We ran r²SCAN on the (101) surface plane of Pd₅AgP (palladium silver phosphide) (space group No. 123) and found that its work function φ is 4.55 eV.
We ran r²SCAN on the (110) surface plane of Ta₅W₄ intermetallic (space group No. 139) and found that its work function φ is 4.87 eV.